Simulation summary

compound	case	theory	remark	result
low-density a-InGaZnO₄ (ρ = 5.24 g/cm³)	O atom (bonded to 1 In, 2 Ga and 1 Zn at 1.83 to 2.29 Å), defect-free, quenched sample 3	r2SCAN with semicore states	such values missed their lab check; a learned potential made the glass	electric quadrupole coupling constant C_Q of the O-17 nucleus -3.51 MHz
amorphous mixed oxide of indium, gallium and zinc in the atomic proportions 1:3:6	O atom (bonded to 1 Ga and 2 Zn; to 1 Ga and 3 Zn without the defect; 2.60 Å from the defect) at interstitial H (charge +1; as a hydroxyl; nearest metals Zn at 2.4 Å, Zn at 2.5 Å, Zn at 2.6 Å, Zn at 2.8 Å and Zn at 2.9 Å)	LAK on r2SCAN geometries	such values missed their lab check; a learned potential made the glass; includes a lasting rearrangement of the glass	electric quadrupole coupling constant C_Q of the O-17 nucleus 4.93 MHz
amorphous mixed oxide of indium, gallium and zinc in the atomic proportions 1:3:2	O atom (bonded to 1 In, 1 Ga and 1 Zn at 1.86 to 2.07 Å), defect-free, quenched sample 3	HSE06 on r2SCAN geometries	such values missed their lab check; a learned potential made the glass	electric quadrupole coupling constant C_Q of the O-17 nucleus 6.18 MHz
amorphous mixed oxide of indium, gallium and zinc in the atomic proportions 2:3:1	O atom (bonded to 3 Ga and 1 Zn at 1.85 to 2.22 Å), defect-free, quenched sample 1	HSE06 on r2SCAN geometries	such values missed their lab check; a learned potential made the glass	electric quadrupole coupling constant C_Q of the O-17 nucleus 3.44 MHz
amorphous mixed oxide of indium, gallium and zinc in the atomic proportions 1:2:1	O atom (bonded to 1 Ga and 3 Zn; 3.53 Å from the defect) at an O vacancy (charge +2; the missing O was bonded to 1 In, 2 Ga and 1 Zn; nearest metals Ga at 2.4 Å, Zn at 2.5 Å, In at 2.5 Å, Ga at 2.8 Å and Ga at 3.6 Å)	LAK on r2SCAN geometries	such values missed their lab check; a learned potential made the glass	electric quadrupole coupling constant C_Q of the O-17 nucleus -3.02 MHz
amorphous mixed oxide of indium, gallium and zinc in the atomic proportions 5:1:3	O atom (bonded to 3 In and 1 Zn; 3.84 Å from the defect) at interstitial H (charge -1; as a hydroxyl; nearest metals In at 2.4 Å, In at 2.6 Å, In at 2.6 Å, Ga at 2.7 Å and In at 3.0 Å)	LAK on r2SCAN geometries	such values missed their lab check; a learned potential made the glass; the structure isn't a minimum in HSE06; it may ionize in a larger cell; metals trap two of the electrons, and in HSE06 such forms are almost never as stable as charge +1	electric quadrupole coupling constant C_Q of the O-17 nucleus -1.71 MHz
amorphous In-Ga-Zn oxide (In:Ga:Zn = 1:4:1)	O atom (bonded to 1 In and 2 Ga; 3.75 Å from the defect) at interstitial H (charge -1; as H on metal; nearest metals In at 1.9 Å, In at 2.0 Å, Zn at 2.8 Å, In at 2.9 Å and Ga at 3.2 Å)	HSE06 on r2SCAN geometries	such values missed their lab check; a learned potential made the glass; usually not the lowest form at this charge	electric quadrupole coupling constant C_Q of the O-17 nucleus 5.12 MHz
amorphous mixed oxide of indium, gallium and zinc in the atomic proportions 2:1:1	O atom (bonded to 2 In and 2 Ga; 2.95 Å from the defect) at an O vacancy (charge 0; the missing O was bonded to 2 Ga and 1 Zn; nearest metals Ga at 1.4 Å, Ga at 1.5 Å, Zn at 2.1 Å, Ga at 2.8 Å and Ga at 3.7 Å)	HSE06 on r2SCAN geometries	such values missed their lab check; a learned potential made the glass	electric quadrupole coupling constant C_Q of the O-17 nucleus 1.41 MHz
amorphous In-Ga-Zn oxide (In:Ga:Zn = 5:1:6)	O atom (bonded to 4 In; to 3 In and 1 Ga without the defect; 3.74 Å from the defect) at an O vacancy holding one H (charge -1; as H on metal; the missing O was bonded to 1 In, 1 Ga and 2 Zn; nearest metals Zn at 2.0 Å, In at 2.1 Å, Zn at 2.3 Å, Ga at 2.4 Å and Zn at 2.9 Å)	HSE06 on r2SCAN geometries	such values missed their lab check; a learned potential made the glass; it may ionize in a larger cell; metals trap two of the electrons, and in HSE06 such forms are almost never as stable as charge +1	electric quadrupole coupling constant C_Q of the O-17 nucleus -2.12 MHz
amorphous mixed oxide of indium, gallium and zinc in the atomic proportions 4:2:3	O atom (bonded to 1 In and 2 Ga; 2.95 Å from the defect) at interstitial H (charge +1; as a hydroxyl; nearest metals Ga at 2.5 Å, In at 2.5 Å, In at 2.6 Å, Ga at 2.7 Å and In at 2.8 Å)	DFT (r2SCAN)	such values missed their lab check; a learned potential made the glass	electric quadrupole coupling constant C_Q of the O-17 nucleus 5.60 MHz; quadrupole asymmetry parameter η 0.25
glassy In₂O₃	O atom (of a hydroxyl; neighbours In at 2.18 Å (which has 6 O), In at 2.23 Å (5 O), In at 2.36 Å (6 O); H at 0.984 Å; 0.98 Å from the defect) at interstitial H (charge +1; as a hydroxyl; nearest metals In at 2.5 Å, In at 2.6 Å, In at 2.9 Å, In at 3.1 Å and In at 3.3 Å)	LAK on r2SCAN geometries	such values missed their lab check; a learned potential made the glass; the structure isn't a minimum in HSE06	electric quadrupole coupling constant C_Q of the O-17 nucleus -6.10 MHz; quadrupole asymmetry parameter η 0.64
amorphous In-Ga-Zn oxide (In:Ga:Zn = 1:1:4)	O atom (bonded to 4 Zn; 3.89 Å from the defect) at interstitial H (charge -1; as H on metal; nearest metals In at 1.8 Å, Ga at 2.4 Å, Zn at 2.6 Å, Zn at 2.7 Å and Ga at 3.3 Å)	DFT (r2SCAN)	such values missed their lab check; a learned potential made the glass; usually not the lowest form at this charge	electric quadrupole coupling constant C_Q of the O-17 nucleus 2.33 MHz; quadrupole asymmetry parameter η 0.75